Relaxed structures from a DFT study of CH3N(CH3)CH2CH2NCH3 adsorbed on Al-terminated Ni2Al3(10-11)

They can include metastable forms and reference structures, such as a clean host or a free molecule. Learned potentials proposed many of the starting structures, and made any amorphous part.

A slab (Al60C5H13N2Ni30), relaxed in rev-vdW-DF2 with the first 50 atoms held:
110
Lattice="11.7163 0 0 -5.5533 10.3166 0 0 0 25" pbc="T T F"
Al 5.361 1.13 6
Al 1.908 3.193 6
Al -1.546 5.256 6
Al 6.716 7.32 6
Al 3.262 9.383 6
Al 2.685 0.572 6.107
Al 8.154 1.882 6.054
Al -0.769 2.635 6.107
Al 4.7 3.946 6.054
Al 7.493 4.698 6.107
Al 1.246 6.009 6.054
Al 4.039 6.762 6.107
Al -2.208 8.072 6.054
Al 0.585 8.825 6.107
Al 6.055 10.136 6.054
Ni 9.837 0.777 7.418
Ni 6.383 2.841 7.418
Ni 2.929 4.904 7.418
Ni -0.524 6.967 7.418
Ni -3.978 9.031 7.418
Ni 7.162 0.221 7.528
Ni 3.708 2.284 7.528
Ni 0.254 4.348 7.528
Ni -3.2 6.411 7.528
Ni 5.063 8.474 7.528
Al 2.598 0.427 8.839
Al -0.856 2.49 8.839
Al 7.407 4.553 8.839
Al 3.953 6.617 8.839
Al 0.499 8.68 8.839
Al 5.391 1.179 8.892
Al 8.184 1.932 8.946
Al 1.937 3.243 8.892
Al 4.73 3.995 8.946
Al -1.517 5.306 8.892
Al 1.276 6.059 8.946
Al 6.746 7.369 8.892
Al -2.178 8.122 8.946
Al 3.292 9.433 8.892
Al 6.085 10.185 8.946
Ni 7.074 0.074 10.257
Ni 3.62 2.138 10.257
Ni 0.166 4.201 10.257
Ni -3.287 6.264 10.257
Ni 4.975 8.328 10.257
Ni 0.945 1.582 10.366
Ni 9.207 3.645 10.366
Ni 5.753 5.708 10.366
Ni 2.299 7.771 10.366
Ni -1.155 9.835 10.366
Al 8.085 1.798 11.649
Al 4.652 3.887 11.626
Al -2.234 8.004 11.616
Al 6.016 10.058 11.642
Al 2.613 0.435 11.711
Al -0.821 2.539 11.738
Al 7.404 4.573 11.714
Al -1.501 5.367 11.707
Al 1.196 5.907 11.69
Al 6.795 7.417 11.742
Al 3.331 9.486 11.709
Al 5.393 1.222 11.793
Al 1.973 3.282 11.785
Al 3.987 6.656 11.764
Al 0.53 8.734 11.761
Ni 9.876 0.851 13.203
Ni 0.826 1.407 13.224
Ni 9.107 3.453 13.16
Ni -0.471 7.024 13.175
Ni 2.207 7.598 13.18
Ni 6.434 2.914 13.287
Ni 2.933 5.025 13.346
Ni 5.609 5.486 13.274
Ni -3.921 9.134 13.265
Ni -1.266 9.609 13.284
Al 4.392 3.46 14.296
Al -1.392 5.136 14.345
Al -2.422 7.651 14.305
Al 3.211 9.387 14.342
Al 2.792 0.784 14.418
Al 7.615 4.824 14.427
Al 6.665 7.324 14.403
Al 5.865 9.856 14.415
Al 5.485 0.992 14.501
Al 8.054 1.674 14.469
Al 1.681 3.323 14.48
Al -0.837 2.554 14.569
Al 4.048 6.755 14.645
Al 1.128 6.023 14.677
Al 0.551 8.678 14.664
N 0.819 7.387 16.244
H -1.207 6.793 16.547
H 2.646 8.39 16.572
H 4.064 4.303 16.816
H 5.707 5.031 16.765
N 4.115 6.42 16.915
C -0.321 7.08 17.133
H 5.99 7.377 17.141
C 1.969 7.707 17.117
C 4.708 5.1 17.22
H 2.222 5.558 17.234
H 4.595 8.459 17.324
C 2.763 6.47 17.544
C 4.972 7.453 17.547
H -0.089 6.233 17.806
H -0.581 7.958 17.752
H 1.617 8.272 17.997
H 4.794 4.964 18.314
H 2.898 6.42 18.641
H 4.999 7.294 18.641

A slab (Al60C5H13N2Ni30), relaxed in rev-vdW-DF2 with the first 50 atoms held:
110
Lattice="11.7163 0 0 -5.5533 10.3166 0 0 0 25" pbc="T T F"
Al 5.361 1.13 6
Al 1.908 3.193 6
Al -1.546 5.256 6
Al 6.716 7.32 6
Al 3.262 9.383 6
Al 2.685 0.572 6.107
Al 8.154 1.882 6.054
Al -0.769 2.635 6.107
Al 4.7 3.946 6.054
Al 7.493 4.698 6.107
Al 1.246 6.009 6.054
Al 4.039 6.762 6.107
Al -2.208 8.072 6.054
Al 0.585 8.825 6.107
Al 6.055 10.136 6.054
Ni 9.837 0.777 7.418
Ni 6.383 2.841 7.418
Ni 2.929 4.904 7.418
Ni -0.524 6.967 7.418
Ni -3.978 9.031 7.418
Ni 7.162 0.221 7.528
Ni 3.708 2.284 7.528
Ni 0.254 4.348 7.528
Ni -3.2 6.411 7.528
Ni 5.063 8.474 7.528
Al 2.598 0.427 8.839
Al -0.856 2.49 8.839
Al 7.407 4.553 8.839
Al 3.953 6.617 8.839
Al 0.499 8.68 8.839
Al 5.391 1.179 8.892
Al 8.184 1.932 8.946
Al 1.937 3.243 8.892
Al 4.73 3.995 8.946
Al -1.517 5.306 8.892
Al 1.276 6.059 8.946
Al 6.746 7.369 8.892
Al -2.178 8.122 8.946
Al 3.292 9.433 8.892
Al 6.085 10.185 8.946
Ni 7.074 0.074 10.257
Ni 3.62 2.138 10.257
Ni 0.166 4.201 10.257
Ni -3.287 6.264 10.257
Ni 4.975 8.328 10.257
Ni 0.945 1.582 10.366
Ni 9.207 3.645 10.366
Ni 5.753 5.708 10.366
Ni 2.299 7.771 10.366
Ni -1.155 9.835 10.366
Al 4.648 3.86 11.649
Al 1.198 5.922 11.616
Al -2.247 7.99 11.627
Al 2.608 0.451 11.694
Al 8.108 1.792 11.659
Al -0.868 2.479 11.696
Al 7.41 4.577 11.721
Al 3.988 6.663 11.743
Al 6.809 7.427 11.7
Al 0.5 8.682 11.672
Al 5.988 10.04 11.694
Al 5.416 1.219 11.778
Al 1.955 3.276 11.764
Al -1.495 5.333 11.787
Al 3.308 9.478 11.799
Ni 0.832 1.402 13.211
Ni 9.066 3.472 13.213
Ni 5.612 5.524 13.231
Ni -0.498 7.064 13.25
Ni 2.201 7.575 13.16
Ni -3.926 9.157 13.238
Ni -1.249 9.654 13.17
Ni 6.452 2.911 13.285
Ni 2.967 4.969 13.251
Ni 9.926 0.826 13.357
Al 1.024 5.68 14.339
Al 6.569 7.418 14.306
Al 2.756 0.642 14.426
Al 7.991 1.525 14.423
Al -0.709 2.792 14.38
Al 4.552 3.675 14.433
Al -2.431 7.793 14.372
Al 0.685 8.944 14.361
Al 5.343 1.117 14.495
Al 1.932 3.161 14.457
Al 7.507 4.83 14.478
Al -1.609 5.276 14.51
Al 3.96 6.684 14.588
Al 3.378 9.239 14.558
Al 6.027 10.006 14.677
N 3.645 7.845 16.198
H 1.554 7.477 16.37
H 5.701 7.706 16.646
H 0.764 1.845 16.942
N 6.112 10.203 16.912
H 10.69 1.769 16.963
C 2.435 7.62 17.015
H -3.49 10.193 17.037
C 4.773 8.055 17.131
H -4.232 8.578 17.113
C -0.104 1.303 17.342
H 4.044 10.087 17.293
C -4.343 9.621 17.434
H 2.546 6.72 17.649
C 4.949 9.513 17.558
H 2.223 8.486 17.669
H 4.633 7.415 18.02
H -0.099 1.365 18.446
H -4.333 9.675 18.539
H 5.09 9.597 18.653

A slab (Al60C5H13N2Ni30), relaxed in rev-vdW-DF2 with the first 50 atoms held:
110
Lattice="11.7163 0 0 -5.5533 10.3166 0 0 0 25" pbc="T T F"
Al 5.361 1.13 6
Al 1.908 3.193 6
Al -1.546 5.256 6
Al 6.716 7.32 6
Al 3.262 9.383 6
Al 2.685 0.572 6.107
Al 8.154 1.882 6.054
Al -0.769 2.635 6.107
Al 4.7 3.946 6.054
Al 7.493 4.698 6.107
Al 1.246 6.009 6.054
Al 4.039 6.762 6.107
Al -2.208 8.072 6.054
Al 0.585 8.825 6.107
Al 6.055 10.136 6.054
Ni 9.837 0.777 7.418
Ni 6.383 2.841 7.418
Ni 2.929 4.904 7.418
Ni -0.524 6.967 7.418
Ni -3.978 9.031 7.418
Ni 7.162 0.221 7.528
Ni 3.708 2.284 7.528
Ni 0.254 4.348 7.528
Ni -3.2 6.411 7.528
Ni 5.063 8.474 7.528
Al 2.598 0.427 8.839
Al -0.856 2.49 8.839
Al 7.407 4.553 8.839
Al 3.953 6.617 8.839
Al 0.499 8.68 8.839
Al 5.391 1.179 8.892
Al 8.184 1.932 8.946
Al 1.937 3.243 8.892
Al 4.73 3.995 8.946
Al -1.517 5.306 8.892
Al 1.276 6.059 8.946
Al 6.746 7.369 8.892
Al -2.178 8.122 8.946
Al 3.292 9.433 8.892
Al 6.085 10.185 8.946
Ni 7.074 0.074 10.257
Ni 3.62 2.138 10.257
Ni 0.166 4.201 10.257
Ni -3.287 6.264 10.257
Ni 4.975 8.328 10.257
Ni 0.945 1.582 10.366
Ni 9.207 3.645 10.366
Ni 5.753 5.708 10.366
Ni 2.299 7.771 10.366
Ni -1.155 9.835 10.366
Al 4.648 3.867 11.638
Al -2.253 8.016 11.639
Al 2.588 0.43 11.708
Al 8.104 1.771 11.706
Al 7.389 4.526 11.663
Al -1.502 5.377 11.709
Al 1.194 5.907 11.663
Al 3.979 6.647 11.722
Al 6.793 7.423 11.735
Al 0.517 8.734 11.725
Al 3.343 9.491 11.698
Al 6.002 10.054 11.7
Al 5.408 1.233 11.791
Al -0.818 2.532 11.76
Al 1.967 3.266 11.783
Ni 9.121 3.473 13.148
Ni 2.199 7.619 13.112
Ni 9.896 0.849 13.249
Ni 5.608 5.507 13.207
Ni -0.464 7.057 13.228
Ni -1.252 9.647 13.239
Ni 0.801 1.415 13.297
Ni 6.496 2.925 13.347
Ni 2.963 4.984 13.277
Ni -3.942 9.159 13.328
Al 7.629 4.927 14.299
Al -1.365 5.161 14.332
Al 3.216 9.406 14.325
Al 2.831 0.808 14.389
Al 4.454 3.525 14.364
Al 6.587 7.372 14.375
Al -2.436 7.674 14.363
Al 5.541 1.043 14.495
Al 1.686 3.298 14.467
Al 1.188 5.934 14.526
Al 4.019 6.828 14.497
Al 0.612 8.797 14.533
Al 5.928 9.985 14.646
Al 8.186 1.772 14.7
Al -0.942 2.558 14.723
N 9.377 2.245 16.33
H 8.795 4.31 16.315
H 3.926 9.56 16.727
N 5.963 10.081 16.853
H 0.384 1.814 17.023
C 8.969 3.488 17.025
H -4.237 8.598 16.986
H 1.71 0.635 17.082
H 5.805 7.973 17.068
C 4.557 10.223 17.344
C 0.676 0.826 17.403
C 6.473 8.787 17.382
C 9.538 1.305 17.475
H 8.037 3.332 17.599
H -1.961 3.83 17.724
H 8.54 1.151 17.933
H 10.131 1.829 18.249
H 4.522 9.817 18.375
H 0.635 0.824 18.508
H 6.509 8.829 18.486

A slab (Al60C5H13N2Ni30), relaxed in rev-vdW-DF2 with the first 50 atoms held:
110
Lattice="11.7163 0 0 -5.5533 10.3166 0 0 0 25" pbc="T T F"
Al 5.361 1.13 6
Al 1.908 3.193 6
Al -1.546 5.256 6
Al 6.716 7.32 6
Al 3.262 9.383 6
Al 2.685 0.572 6.107
Al 8.154 1.882 6.054
Al -0.769 2.635 6.107
Al 4.7 3.946 6.054
Al 7.493 4.698 6.107
Al 1.246 6.009 6.054
Al 4.039 6.762 6.107
Al -2.208 8.072 6.054
Al 0.585 8.825 6.107
Al 6.055 10.136 6.054
Ni 9.837 0.777 7.418
Ni 6.383 2.841 7.418
Ni 2.929 4.904 7.418
Ni -0.524 6.967 7.418
Ni -3.978 9.031 7.418
Ni 7.162 0.221 7.528
Ni 3.708 2.284 7.528
Ni 0.254 4.348 7.528
Ni -3.2 6.411 7.528
Ni 5.063 8.474 7.528
Al 2.598 0.427 8.839
Al -0.856 2.49 8.839
Al 7.407 4.553 8.839
Al 3.953 6.617 8.839
Al 0.499 8.68 8.839
Al 5.391 1.179 8.892
Al 8.184 1.932 8.946
Al 1.937 3.243 8.892
Al 4.73 3.995 8.946
Al -1.517 5.306 8.892
Al 1.276 6.059 8.946
Al 6.746 7.369 8.892
Al -2.178 8.122 8.946
Al 3.292 9.433 8.892
Al 6.085 10.185 8.946
Ni 7.074 0.074 10.257
Ni 3.62 2.138 10.257
Ni 0.166 4.201 10.257
Ni -3.287 6.264 10.257
Ni 4.975 8.328 10.257
Ni 0.945 1.582 10.366
Ni 9.207 3.645 10.366
Ni 5.753 5.708 10.366
Ni 2.299 7.771 10.366
Ni -1.155 9.835 10.366
Al 8.12 1.8 11.64
Al 1.188 5.942 11.639
Al -2.263 7.996 11.628
Al 6.015 10.045 11.64
Al 5.45 1.238 11.709
Al -0.826 2.516 11.723
Al 1.962 3.33 11.69
Al 4.645 3.854 11.695
Al 7.404 4.555 11.693
Al 3.967 6.634 11.713
Al 0.507 8.718 11.725
Al 2.636 0.486 11.771
Al -1.503 5.345 11.782
Al 6.766 7.396 11.779
Al 3.32 9.467 11.776
Ni 0.846 1.364 13.216
Ni 9.119 3.451 13.198
Ni 2.175 7.605 13.194
Ni -1.307 9.633 13.227
Ni 9.874 0.865 13.264
Ni 6.415 2.964 13.292
Ni 3.017 4.989 13.274
Ni 5.628 5.505 13.261
Ni -0.461 7.037 13.264
Ni -3.939 9.102 13.26
Al 5.253 1.161 14.327
Al 1.985 3.126 14.295
Al 7.947 1.6 14.395
Al 7.603 4.826 14.395
Al 1.115 5.712 14.4
Al -2.402 7.716 14.368
Al 5.868 9.861 14.417
Al -0.692 2.673 14.481
Al -1.49 5.196 14.499
Al 4.058 6.861 14.455
Al 6.674 7.322 14.482
Al 0.591 8.92 14.48
Al 3.216 9.383 14.489
Al 2.621 0.49 14.697
Al 4.559 3.726 14.687
N 2.707 0.56 16.559
H 2.219 2.58 16.728
H 6.672 3.278 16.95
N 4.595 3.706 16.901
H -2.695 8.798 16.867
H 4.979 1.638 17.034
H 6.259 5.023 16.981
H 2.657 4.566 17.133
H 4.008 5.726 17.142
C 2.816 1.818 17.266
C 5.974 4.027 17.35
C -2.409 9.748 17.355
C 4.263 2.351 17.477
C 3.686 4.728 17.476
H -1.307 9.703 17.516
H 2.34 1.725 18.265
H -2.889 9.754 18.355
H 6.028 4.02 18.454
H 4.49 2.413 18.558
H 3.721 4.687 18.58

A slab (Al60C5H13N2Ni30), relaxed in rev-vdW-DF2 with the first 50 atoms held:
110
Lattice="11.7163 0 0 -5.5533 10.3166 0 0 0 25" pbc="T T F"
Al 5.361 1.13 6
Al 1.908 3.193 6
Al -1.546 5.256 6
Al 6.716 7.32 6
Al 3.262 9.383 6
Al 2.685 0.572 6.107
Al 8.154 1.882 6.054
Al -0.769 2.635 6.107
Al 4.7 3.946 6.054
Al 7.493 4.698 6.107
Al 1.246 6.009 6.054
Al 4.039 6.762 6.107
Al -2.208 8.072 6.054
Al 0.585 8.825 6.107
Al 6.055 10.136 6.054
Ni 9.837 0.777 7.418
Ni 6.383 2.841 7.418
Ni 2.929 4.904 7.418
Ni -0.524 6.967 7.418
Ni -3.978 9.031 7.418
Ni 7.162 0.221 7.528
Ni 3.708 2.284 7.528
Ni 0.254 4.348 7.528
Ni -3.2 6.411 7.528
Ni 5.063 8.474 7.528
Al 2.598 0.427 8.839
Al -0.856 2.49 8.839
Al 7.407 4.553 8.839
Al 3.953 6.617 8.839
Al 0.499 8.68 8.839
Al 5.391 1.179 8.892
Al 8.184 1.932 8.946
Al 1.937 3.243 8.892
Al 4.73 3.995 8.946
Al -1.517 5.306 8.892
Al 1.276 6.059 8.946
Al 6.746 7.369 8.892
Al -2.178 8.122 8.946
Al 3.292 9.433 8.892
Al 6.085 10.185 8.946
Ni 7.074 0.074 10.257
Ni 3.62 2.138 10.257
Ni 0.166 4.201 10.257
Ni -3.287 6.264 10.257
Ni 4.975 8.328 10.257
Ni 0.945 1.582 10.366
Ni 9.207 3.645 10.366
Ni 5.753 5.708 10.366
Ni 2.299 7.771 10.366
Ni -1.155 9.835 10.366
Al 8.108 1.799 11.643
Al -2.255 7.991 11.641
Al 6.006 10.05 11.63
Al 2.619 0.46 11.719
Al 5.432 1.231 11.748
Al -0.83 2.529 11.725
Al 1.973 3.299 11.734
Al 4.633 3.852 11.71
Al 7.407 4.557 11.703
Al 1.188 5.904 11.712
Al 3.943 6.594 11.667
Al 0.505 8.696 11.712
Al -1.501 5.365 11.754
Al 6.764 7.405 11.773
Al 3.322 9.468 11.771
Ni 0.828 1.384 13.161
Ni 9.119 3.456 13.171
Ni 5.664 5.528 13.218
Ni 2.195 7.62 13.174
Ni -1.277 9.657 13.197
Ni 9.874 0.874 13.266
Ni 6.377 2.979 13.347
Ni 2.981 5.014 13.308
Ni -0.413 7.03 13.313
Ni -3.911 9.105 13.265
Al 4.141 6.94 14.333
Al 5.255 1.181 14.407
Al 7.963 1.648 14.414
Al 1.883 3.197 14.38
Al 7.632 4.81 14.422
Al -1.407 5.168 14.422
Al -2.337 7.75 14.402
Al 5.874 9.84 14.393
Al 2.671 0.63 14.492
Al -0.722 2.639 14.514
Al 6.754 7.305 14.473
Al 0.611 8.937 14.467
Al 3.21 9.415 14.474
Al 4.556 3.875 14.716
Al 1.254 5.959 14.745
H 3.555 6.381 16.46
N 1.489 6.111 16.584
N 4.551 4.052 16.938
H 2.461 3.802 17.038
H 5.785 2.333 17.137
H 6.594 4.574 17.136
H 5.494 5.968 17.052
H -0.541 6.242 17.113
H 4.027 2.009 17.185
C 2.801 5.948 17.156
C 4.817 2.702 17.504
C 3.212 4.486 17.468
C 5.611 4.954 17.453
C 0.428 5.972 17.562
H 0.32 4.937 17.956
H 2.895 6.557 18.08
H 0.596 6.643 18.43
H 4.841 2.76 18.607
H 3.23 4.316 18.562
H 5.576 4.984 18.558
